Task: estimate the DFT (PBEsol) result for monoclinic rubidium carbodiimide (space group C2/m).
Answer: conduction-band effective mass 0.61 m_e

Task: estimate the SOGGA11 result for Sr3W2O9 (space group R-3m).
Answer: conduction-band effective mass 0.83 m_e

Task: estimate the DFT (PBEsol) result for RbMgAsCl6 (space group P312).
Answer: conduction-band effective mass 1.57 m_e

Q: What does HSE12s+SOC give for monoclinic BeZnCd4Se6 (space group Cm)?
A: The conduction-band effective mass is 0.14 m_e.